Computed values

We ran PET-OMat-S (machine-learned potential) on Pb2SeTe [#129] (+0.8% (001) biaxial strain) (remark: without LO-TO splitting) and found that its top optical phonon is 122 cm⁻¹.

When Mg3Nb2O8 [#12] (-1.5% axial strain in the [001] direction) is calculated with GGA-PBEsol, the calculated smallest direct gap is 4.486 eV.

When Mg4ZnCd3Ga4 [#215] is calculated with MS-PBEl, the volume is 21.5 Å³ per atom.

We ran PET-OMat-S (machine-learned potential) on La2Cu2Sn [#71] and found that its shear modulus (Hill average) is 14.94 GPa, its Young's modulus (Hill average) is 41.25 GPa, its Poisson's ratio (Hill average) is 0.381, its longitudinal speed of sound in a polycrystal is 3.263 km/s, its transverse speed of sound in a polycrystal is 1.432 km/s and its elastic Debye temperature is 167.2 K.

We ran LDA on HfIrSn [F-43m] and found that its energy of formation is -0.72 eV per atom.

We ran GGA-PBEsol on HfSiCSn [R3m] (remark: doubtful: the cell is unstable against strain in DFT) and found that its elastic constant C11 is 145.7 GPa, its elastic constant C12 is 82.33 GPa, its elastic constant C13 is 49.41 GPa, its elastic constant C33 is 285.0 GPa and its elastic constant C44 is -241.6 GPa.

When CaCuZn2Sn [#42] is calculated with GGA-PBEsol, the volume is 19.4 Å³ per atom.

We ran LDA on KIrS2 [#160] (+3% strain along the [0001] axis, no transverse cell relaxation) (remark: without LO-TO splitting) and found that its top optical phonon is 356 cm⁻¹.

We ran PET-OMat-S (machine-learned potential) on Zr2TiPtSi4 [Pm] and found that its energy of formation is -0.68 eV per atom.

We ran GGA-PBEsol on Sc3Hf2AlRh6 [Immm] (remark: without LO-TO splitting) and found that its top optical phonon is 289 cm⁻¹.

We ran rev-vdW-DF2 on 1T-HfSe2 [P-3m1] (+1.5% biaxial strain in the (0001) plane, other dimensions held) and found that its energy relative to the unstrained cell is 3.798 meV/atom and its mean in-plane stress, positive in tension is 1.983 GPa.

When AlPO3Se [#1] is calculated with r2SCAN+rVV10, the calculated band gap is 4.29 eV.